Simulation summary

According to r²SCAN, Ti4ReOs3 (Im-3m, cubic) has a ρ(300 K) for 8 nm × 8 nm wire from r2SCAN of 23.9 μΩ-cm.

At the r²SCAN level, YRh3Ga2 (Imma) shows a ρ(300 K) for 8 nm × 8 nm wire from r2SCAN of 12.1 μΩ-cm.

According to r²SCAN, DySc2Ru2Ir (P4/mmm, tetragonal) has a ρ(300 K) for 8 nm × 8 nm wire from r2SCAN of 11.7 μΩ-cm.

According to r²SCAN, NaCo2As2 (I4/mmm) has a ρ(300 K) for 8 nm × 8 nm wire from r2SCAN of 45.4 μΩ-cm.

At the r²SCAN level, Ti7NbN8 (Fm-3m, cubic) shows a ρ(300 K) for 8 nm × 8 nm wire from r2SCAN of 31.9 μΩ-cm.

At the r²SCAN level, NiBe4Zn (F-43m, cubic) shows a ρ(300 K) for 8 nm × 8 nm wire from r2SCAN of 35.7 μΩ-cm.

At the r²SCAN level, LiCa2Al (Fm-3m, cubic) shows a ρ(300 K) for 8 nm × 8 nm wire from r2SCAN of 81.9 μΩ-cm and a density × phonon-limited electrical resistivity at 300 K of 95.4 μΩ cm g/cm³.

At the r²SCAN level, ScMg8N2 (P-3m1, trigonal) shows a ρ(300 K) for 8 nm × 8 nm wire from r2SCAN of 16.3 μΩ-cm.

According to r²SCAN, In7SnO12 (R-3, rhombohedral) has a ρ(300 K) for 8 nm × 8 nm wire from r2SCAN of 73.1 μΩ-cm.

At the r²SCAN level, HfPd2Ag3 (P4/mmm, tetragonal) shows a ρ(300 K) for 8 nm × 8 nm wire from r2SCAN of 19.4 μΩ-cm.

At the r²SCAN level, Sc3Hf3Os4Ir2 (P-3m1, trigonal) shows a ρ(300 K) for 8 nm × 8 nm wire from r2SCAN of 28.1 μΩ-cm.

According to r²SCAN, PrB2C2 (P4/mbm, tetragonal) has a ρ(300 K) for 8 nm × 8 nm wire from r2SCAN of 33.8 μΩ-cm.

At the r²SCAN level, Sc2O (I4_1/amd, tetragonal) shows a ρ(300 K) for 8 nm × 8 nm wire from r2SCAN of 55.6 μΩ-cm.

According to r²SCAN, MgZr3N4 (P6_3/mmc, hexagonal) has a ρ(300 K) for 8 nm × 8 nm wire from r2SCAN of 131.8 μΩ-cm.

At the r²SCAN level, Ti4Be2C5 (P-3m1, trigonal) shows a ρ(300 K) for 8 nm × 8 nm wire from r2SCAN of 35.8 μΩ-cm.

At the r²SCAN level, TaNb5Sn2 (P-4m2, tetragonal) shows a ρ(300 K) for 8 nm × 8 nm wire from r2SCAN of 156.9 μΩ-cm.